compound & system & functional & remark & C_Q(¹⁷O) [MHz] \\
\hline
InGaZnO$_{4}$ (amorphous, low density, 4.75 g/cm³) & O atom (bonded to 1 In, 1 Ga and 1 Zn; 2.74 Å from the defect) at interstitial H (charge -1; as H on metal; nearest metals Ga at 1.6 Å, In at 2.9 Å, Zn at 2.9 Å, In at 3.1 Å and Zn at 3.1 Å) & LAK on r2SCAN geometries & such values missed their lab check; a learned potential made the glass; the structure isn't a minimum in HSE06; usually not the lowest form at this charge; includes a lasting rearrangement of the glass; the sign means little, as η is near 1 & -4.09 \\